{"compound": "two-atom system of uncharged Kr and Mo in free space", "system": "lowest state found, referenced to the free atoms", "method": "scalar-relativistic PBE0", "remark": "not checked against measurements", "E_int at R = 3.5 Å [eV]": 0.040}
{"compound": "two-atom system of uncharged He and V in free space", "system": "lowest state found, referenced to the free atoms", "method": "scalar-relativistic CCSD(T)", "remark": "not checked against measurements", "E_int at R = 0.3 Å [eV]": 489.4, "E_int at R = 0.35 Å [eV]": 336.7, "E_int at R = 0.4 Å [eV]": 237.7, "E_int at R = 0.45 Å [eV]": 172.3, "E_int at R = 0.5 Å [eV]": 127.9, "E_int at R = 0.6 Å [eV]": 75.45}
{"compound": "two-atom system of uncharged H and Cr in free space", "system": "lowest state found, referenced to the free atoms", "method": "scalar-relativistic LDA", "remark": "not checked against measurements", "E_int at R = 0.05 Å [eV]": 4865.1, "E_int at R = 0.07 Å [eV]": 3093.1, "E_int at R = 0.1 Å [eV]": 1839.7, "E_int at R = 0.125 Å [eV]": 1302.5, "E_int at R = 0.15 Å [eV]": 971.2, "E_int at R = 0.2 Å [eV]": 593.1}
{"compound": "two-atom system of uncharged Ru and Pt in free space", "system": "lowest state found, referenced to the free atoms", "method": "scalar-relativistic r²SCAN", "remark": "not checked against measurements; lacks spin-orbit coupling, which matters here", "E_int at R = 1.1 Å [eV]": 150.9, "E_int at R = 1.2 Å [eV]": 91.89, "E_int at R = 1.3 Å [eV]": 55.84, "E_int at R = 1.4 Å [eV]": 33.46, "E_int at R = 1.5 Å [eV]": 19.24, "E_int at R = 1.6 Å [eV]": 10.40}